HSE gives a (110) surface slab of Mg4ZnGa (about 12 Å thick, with In for the outermost Ga) (remark: doubtful) a DOS within ~0.2 eV of EF of 0.361 states/eV per atom.
r²SCAN predicts that HfV3O8 in #47 has a DOS within ~0.4 eV of EF of 0.281 states/eV per atom, a spin polarization near the Fermi level of 99.74 % and a maximum atom-resolved spin moment of 0.988 μB.
GGA-PBEsol gives the (100) surface of MnAu2Sn6 in Immm (9.0 Å film) a DOS within ~0.2 eV of EF of 0.487 states/eV per atom, a spin polarization near the Fermi level of -12.19 % and a maximum atom-resolved spin moment of 3.421 μB.
GGA-PBEsol gives a neutral Rb vacancy (10-fold site) in Rb2P3 in Fmmm (30-atom cell) (remark: doubtful) a total spin magnetic moment of the cell of 0.368 μB and a maximum atom-resolved spin moment of 0.028 μB.
HSE predicts that a (001)-oriented surface of Hf2Ti2N3 in #12 (10.1 Å film) has a computed energy gap of 0.00 eV.
GGA-PBEsol predicts that a Ga-for-Si substitution (Ga_Si) (site 2 of 2) in MgHgSi2As4 in #82 (1 in 16) has a substitutional energy of 0.31 eV.
revTPSS predicts that a Ge-for-Si substitution (Ge_Si) (site 3 of 7) in MoSi7C8 in #156 (4.76% Ge) (remark: doubtful: the cells may differ in a second way, such as a distortion that only some of them made, so their differences needn't come from the stated change) has a DOS within ~0.4 eV of EF of 0.119 states/eV per atom.
r²SCAN+D3(BJ)-ATM gives a (11-20)-oriented surface of Na2SrO2 in #164 (11.2 Å film) an ionization energy of 3.68 eV.
HISS+SOC predicts that Sr substituting for Ba (7-fold site) in Ba2SnBi2 in Cc (1 in 12) has a computed energy separation between the highest filled and lowest empty states of 0.076 eV.
PBEsol+D3 gives a F-for-O substitution (F_O) (site 3 of 4) in BaGa4O7 in #15 (1 in 14) (remark: doubtful: it includes the strain energy of another functional's geometry) a substitutional energy of 0.73 eV.
r²SCAN predicts that neutral antisite Al on the Ni sublattice (Al_Ni) in CoNi2CuAl4 in #166 (32-atom cell, from the pure elements) has a formation enthalpy of 2.04 eV.
BEEF-vdW predicts that Te substituting for As in Ga6N2P3As in P3m1 (1 in 4) (remark: doubtful: the moment doesn't fit the electron count, so bands are partly filled on this k-mesh) has a total spin magnetic moment of the cell of 0.557 μB and a maximum atom-resolved spin moment of 0.034 μB.
r²SCAN gives Zr6Ru2Li3Zn in #107 a B0 of 92 GPa.
r²SCAN+D3(BJ) gives a (100)-oriented surface of SrMgAgSn2 in #119 (9.2 Å film) a WF of 3.61 eV.
HSE predicts that a (001)-oriented surface of Ni8SnAs2 in #2 (18.0 Å film) has a DOS within ~0.2 eV of EF of 0.402 states/eV per atom.
LDA predicts that InAl3Sb3As in P1 (remark: doubtful: it includes the strain energy of another functional's geometry) has an E_form of -0.21 eV atom⁻¹.